First-principles data

| Compound | Case | Functional | Remark | Result |
|---|---|---|---|---|
| amorphous Al2O3 surface with an OH density of 7.2 nm⁻² | reaction O-H* + InMe3 → O-InMe2* + CH4 (InMe3 = trimethylindium) at a full inhibitor layer of aniline (bound by aniline + OH* → C6H6N* + H2O; 4.5 per nm²), less one molecule per cell,, in-plane cell area 1.11 nm² | r²SCAN+rVV10 | not checked against measurements; one patch of a glass that a learned potential made; the slab has a lower form | energy of the transition state with respect to the separated reactants 0.14 eV; barrier height measured from the adsorbed state 1.35 eV; inhibitor-induced shift in transition-state energy (inhibited minus uninhibited surface, each at its best site) 1.09 eV; reaction energy from the separated reactants to the adsorbed products -1.36 eV; energy of the separated products relative to the separated reactants -1.65 eV |
| Mo (110), bare | H2 adsorbed on a full inhibitor layer of butanoic acid (bound by nPrCOOH → C4H7O* + O* + ½ H2; 3.9 per nm²), in-plane cell area 1.54 nm² | rev-vdW-DF2//r²SCAN+rVV10 | r2SCAN+rVV10 missed its lab check on layers' densities and losses | adsorption energy for molecular (undissociated) adsorption, negative if favourable 0.05 eV |
| amorphous SiO2 surface with an OH density of 4.1 nm⁻² | reaction O-H* + Si(NCO)4 → O-Si(NCO)3* + HNCO at a full inhibitor layer of (dimethylamino)trimethylsilane (bound by SiMe3(NMe2) + H* → SiC3H9* + C2H7N; 2.8 per nm²), less one molecule per cell,, in-plane cell area 1.45 nm² | HSE06-D3(BJ)//r²SCAN+rVV10 | not checked against measurements; one patch of a glass that a learned potential made; the slab has a lower form | energy of the transition state with respect to the separated reactants 0.77 eV; barrier height measured from the adsorbed state 1.69 eV; inhibitor-induced shift in transition-state energy (inhibited minus uninhibited surface, each at its best site) 0.53 eV; reaction energy from the separated reactants to the adsorbed products -0.86 eV; energy of the separated products relative to the separated reactants -0.43 eV |
| bare W(110) | inhibitor layer of (tert-butyl)(dimethylamino)dimethylsilane (bound by SiMe2(tBu)(NMe2) → SiC8H20N* + ½ H2), 1.48 nm² cell | rev-vdW-DF2//r²SCAN+rVV10 | r2SCAN+rVV10 missed its lab check on layers' densities and losses; its electronic state is in doubt | reaction energy per added molecule from 0 to 0.7 per nm² -1.33 eV |
| Cu (111), bare | reaction AlH3(NMe3) → AlH3* + NMe3* (AlH3(NMe3) = trihydrido(trimethylamine)aluminium) at a full inhibitor layer of butanethiol (bound by BuSH → C4H9S* + ½ H2; 6.1 per nm²), less one molecule per cell,, in-plane cell area 1.48 nm² | rev-vdW-DF2//r²SCAN+rVV10 | not checked against measurements; other bonds change too | reaction energy from the separated reactants to the adsorbed products -0.60 eV |
| bare Co(0001) | reaction HfCpCl3 → Hf(C5H5)Cl2* + Cl* (HfCpCl3 = trichloro(cyclopentadienyl)hafnium), 0.84 nm² cell | RPBE//r²SCAN+rVV10 | not checked against measurements | reaction energy from the separated reactants to the adsorbed products 0.11 eV |
| a-MoO3 surface (4.1 OH nm⁻²) representing the native oxide of molybdenum | reaction Hf(MeCp)2Me2 → Hf(MeCp)2Me* + Me* (Hf(MeCp)2Me2 = dimethylbis(methylcyclopentadienyl)hafnium), in-plane cell area 1.46 nm² | r²SCAN+rVV10 | this method missed its lab check on barriers; from a constrained structure, not a true saddle; one patch of a glass that a learned potential made | barrier height measured from the adsorbed state 0.92 eV; energy of the transition state with respect to the separated reactants -0.07 eV |
| w-CoO(0001) with a bridging OH density of 5.7 × 10¹⁴ cm⁻² (Co native oxide model) | reaction MoO2Cl2 → MoO2Cl2* (between the inhibitors) at a full inhibitor layer of 3-hexyne (bound by hexyne + H* → C6H11*; 2.8 per nm²), less one molecule per cell,, in-plane cell area 1.40 nm² | r²SCAN+rVV10 | not checked against measurements; a surface atom is drawn up, over an unknown barrier; the reference layer relaxed to a lower form | reaction energy from the separated reactants to the adsorbed products -2.20 eV |
| 4H-SiC(0001), with one H on each top Si atom | reaction Si-H* + Ru(dmbd)(CO)3 → Si-Ru(CO)3(dmbd·H)* (Ru(dmbd)(CO)3 = tricarbonyl(2,3-dimethylbutadiene)ruthenium), 0.98 nm² cell | HSE06-D3(BJ)//r²SCAN+rVV10 | not checked against measurements; on the hexagonally stacked one of this polytype's two terraces | reaction energy from the separated reactants to the adsorbed products 0.94 eV |
| 2×1 reconstruction of Si(100) with one OH and one H coadsorbed on each dimer and OH at the same end of every dimer in a row | reaction Si-H* + Ru(dmbd)(CO)3 → Si-Ru(CO)3(dmbd·H)* (Ru(dmbd)(CO)3 = tricarbonyl(2,3-dimethylbutadiene)ruthenium), in-plane cell area 1.18 nm² | optB88-vdW//r²SCAN+rVV10 | r2SCAN+rVV10 missed its lab check on barriers; the saddle may be that of another motion | barrier height measured from the adsorbed state 1.36 eV; energy of the transition state with respect to the separated reactants 0.51 eV |
| amorphous HfO2 surface with an OH density of 6.7 nm⁻² | full inhibitor layer of butylsilane (bound by SiH3(nBu) + H* → SiC4H11* + H2), surface cell area 1.19 nm², 4.2 molecules nm⁻² | r²SCAN+rVV10 | one patch of a glass that a learned potential made; this layer may not form | average Si-O distance in the surface bonds 1.65 Å; mean Bader (QTAIM) charge of a molecule's largest adsorbed fragment 0.83 e; dipole moment change per cell with respect to the uninhibited surface (positive end outward = positive) -0.13 e Å |
| bare TiN(100) | reaction Mo(CO)6 → Mo(CO)5* + CO* at a full inhibitor layer of 1,2,4-triazole (bound by triazole → C2H2N3* + ½ H2; 5.6 per nm²), less one molecule per cell,, 1.78 nm² cell | r²SCAN+rVV10 | not checked against measurements; from a constrained structure, not a true saddle; its electronic state is in doubt | energy of the transition state with respect to the separated reactants 3.34 eV; barrier height measured from the adsorbed state 4.29 eV; inhibitor-induced shift in transition-state energy (inhibited minus uninhibited surface, each at its best site) 4.43 eV |
| (0001)-oriented wurtzite ZnO with a hydroxyl-terminated surface carrying 5.6 bridged OH groups/nm² | reaction O-H* + MoCl5 → O-MoCl4* + HCl, in-plane cell area 1.08 nm² | rev-vdW-DF2//r²SCAN+rVV10 | r2SCAN+rVV10 missed its lab check on barriers; a higher saddle may lie on the way; includes a rearrangement of the surface; the polar slab has an unscreened field; the saddle may be that of another motion | barrier height measured from the adsorbed state 1.58 eV |
| Si0.5Ge0.5(100) terminated with OH on the Si atom and H on the Ge atom of every dimer, on alternate sides of the row | bis(ethylcyclopentadienyl)ruthenium adsorbed on a full inhibitor layer of (dimethylamino)trimethylsilane (bound by SiMe3(NMe2) + H* → SiC3H9* + C2H7N; 3.3 per nm²), in-plane cell area 1.22 nm² | r²SCAN+rVV10 | one random arrangement of the alloy | shortest H···H distance between the molecule and an inhibitor 2.26 Å; Ru height of the precursor above the pristine layer's top heavy atom 3.0 Å |
| Ru (0001), bare | reaction [C8H17S]* + Ru(EtCp)2 → EtCp* + [C8H17S]Ru(EtCp) (Ru(EtCp)2 = bis(ethylcyclopentadienyl)ruthenium) at a full inhibitor layer of 1-octanethiol (bound by OctSH → C8H17S* + ½ H2; 5.7 per nm²), surface cell area 1.57 nm², p = 10 Pa | transition-state theory on r²SCAN+rVV10 | not checked against measurements; an inhibitor lifts off the surface, over an unknown barrier; from a constrained structure, not a true saddle; the final products' energy is unknown; with estimated vibrations | log10 of the net turnover frequency in s⁻¹ at 150 °C, neglecting competing reactions -89.6; log10 of the net turnover frequency in s⁻¹ at 250 °C, neglecting competing reactions -72.8; log10 of the net turnover frequency in s⁻¹ at 350 °C, neglecting competing reactions -61.3 |
| amorphous InGaZnO4 with 6.9 OH per nm² | reaction O-H* + MoF6 → O-MoF5* + HF (with that O pulled off the surface in the product's settled form), 1.16 nm² cell | optB88-vdW//r²SCAN+rVV10 | r2SCAN+rVV10 missed its lab check on barriers; a lower, reacted state exists; includes a rearrangement of the surface; one patch of a glass that a learned potential made; other bonds change too; the slab has a lower form | barrier height measured from the adsorbed state 1.01 eV |